1. Cu(111) on Ga2O3(100) (β-gallia structure): r²SCAN+rVV10 interfacial separation 2.35 Å
2. cubic LiBr (100)/orthorhombic CaTiO$_{3}$ (010) interface: r²SCAN+rVV10 work of separation (WoS) 1.04 J/m^2, shortest interatomic distance across the interface 1.96 Å, potential step due to the interface dipole 2.80 eV
3. C2/c YNbO4(010) on Fd-3m Si(110), fit 2: r²SCAN+rVV10 with HSE06 band edges VBO (YNbO$_{4}$ relative to Si) -4.11 eV, CBO (YNbO$_{4}$ relative to Si) -0.0455 eV
4. Y3Si5 on InAlAs2(001): r²SCAN interfacial energy per unit area (γ$_{int}$) 0.241 J/m^2
5. cubic Ag (100)/tetragonal MgSiAs$_{2}$ (110) interface, lattice match 3: r²SCAN+rVV10 (remark: this method failed a lab check: work of separation) work of separation (WoS) 1.20 J/m^2
6. Al(111) on KCl(110) (rock salt structure): r²SCAN+rVV10 with HSE06 band edges n-type Schottky barrier height 2.32 eV
7. monolayer Mo$_{0.5}$W$_{0.5}$S$_{2}$ stacked on monolayer PtTeSe: r²SCAN+rVV10 with HSE06 band edges CBO (Mo$_{0.5}$W$_{0.5}$S$_{2}$ relative to PtTeSe) 0.514 eV
8. hexagonal Si$_{3}$N$_{4}$ (11-20)/orthorhombic Ag$_{2}$SO$_{4}$ (111) heterointerface: r²SCAN+rVV10 with HSE06 band edges VBO (Si$_{3}$N$_{4}$ relative to Ag$_{2}$SO$_{4}$) 1.07 eV, CBO (Si$_{3}$N$_{4}$ relative to Ag$_{2}$SO$_{4}$) 3.69 eV